First-principles data

- Rh adatom at a close-packed Ag(100) step: transition-state theory on RPBE with r2SCAN+rVV10's prefactor (remark: the same calculation in r2SCAN+rVV10 missed its lab check on barriers; the adatom is metastable, as it's lower once it enters or rearranges the surface) single-path rate of adatom descent at the step via the hopping mechanism at 25 °C 2.1e-06 s⁻¹, single-path rate of adatom descent at the step via the hopping mechanism at 100 °C 0.0098 s⁻¹, single-path rate of adatom descent at the step via the hopping mechanism at 250 °C 150 s⁻¹, single-path rate of adatom descent at the step via the hopping mechanism at 400 °C 32000 s⁻¹
- Pt adatom at a close-packed Al(100) step: transition-state theory on RPBE with r2SCAN+rVV10's prefactor (remark: the same calculation in r2SCAN+rVV10 missed its lab check on barriers) single-path rate of adatom descent at the step via the hopping mechanism at 25 °C 2.7e-15 s⁻¹, single-path rate of adatom descent at the step via the hopping mechanism at 100 °C 7.6e-10 s⁻¹, single-path rate of adatom descent at the step via the hopping mechanism at 250 °C 0.0012 s⁻¹, single-path rate of adatom descent at the step via the hopping mechanism at 400 °C 3.3 s⁻¹
- a single Pt adatom at a close-packed step of Au(100): transition-state theory on PBEsol with r2SCAN+rVV10's prefactor (remark: the same calculation in r2SCAN+rVV10 missed its lab check on barriers; the adatom is metastable, as it's lower once it enters or rearranges the surface) single-path rate of adatom descent at the step via the hopping mechanism at 25 °C 2e-14 s⁻¹, single-path rate of adatom descent at the step via the hopping mechanism at 100 °C 3.6e-09 s⁻¹, single-path rate of adatom descent at the step via the hopping mechanism at 250 °C 0.0034 s⁻¹, single-path rate of adatom descent at the step via the hopping mechanism at 400 °C 6.9 s⁻¹